First-principles data

Within r²SCAN, defect chalcopyrite CdGa₂Se₄ is found to have a formation energy of -0.7 eV per atom.
Bi4Si3O12 in I-43d was studied in r²SCAN+rVV10, where its formation energy equals -2.2 eV per atom.
Within r²SCAN, cubic CaTiO₃ in Pm-3m is found to have a formation energy of -3.4 eV per atom. Experimentally, CaTiO3 (Pnma) has a formation enthalpy of -1660.6 kJ/mol (298 K).
Ti₆AuIn in Pm-3 was studied in PBEsol, where its formation energy equals -0.3 eV per atom.
Li₅BiS₄ in P2/m was studied in r²SCAN+D4, where its formation energy equals -1.2 eV per atom.
Within r²SCAN, LiPdBi₂ in P-3m1 is found to have a formation energy of -0.4 eV per atom.
MnRh in Pm-3m was studied in r²SCAN, where its formation energy equals -0.4 eV per atom.
IrAg₇ in Fm-3m was studied in r²SCAN, where its formation energy equals 0.2 eV per atom.
Within HSE06, InAl₂P₃ in Cc is found to have a formation energy of -0.6 eV per atom.
Within r²SCAN+rVV10, Hf₂Sb₃Te in Cm is found to have a formation energy of -0.6 eV per atom.
CaSc2O4 in Cmcm was studied in PBE0, where its formation energy equals -3.5 eV per atom.
Th₃IrSe₂ in Immm was studied in r²SCAN, where its formation energy equals -1.6 eV per atom.
CsDy₂Cl₇ in Pnma was studied in r²SCAN+rVV10, where its formation energy equals -2.7 eV per atom.
Within r²SCAN, TaNb2C3 in C2/m is found to have a formation energy of -0.7 eV per atom.
Mg3Rh4Cd in R-3m was studied in r²SCAN, where its formation energy equals -0.4 eV per atom.
Within r²SCAN+rVV10, MnSn₄ in I4/mmm (spin-unpolarized) is found to have a formation energy of 0.2 eV per atom.